formula & space group & theory & result \\
\hline
Th5Sc3 & P4/mmm & Ziman's formula (on r2SCAN's electron-phonon coupling, with PBEsol's spin-orbit correction) & r2SCAN phonon-limited temperature coefficient of resistivity α at 300 K with any correction for spin-orbit coupling 0.346 % per K \\
BiIrSe & P213 & r2SCAN+rVV10 & largest principal value of the r2SCAN BTE lattice thermal conductivity tensor at 300 K 13.93 W m-1 K-1 \\
Hg2SiS4 & I-42m & r²SCAN & largest principal value of the r2SCAN BTE lattice thermal conductivity tensor at 300 K 0.55 W m-1 K-1 \\
Sc$_{2}$GeTe$_{4}$ & R-3m, #166 & HSE06 & theoretical band-gap energy 1.34 eV \\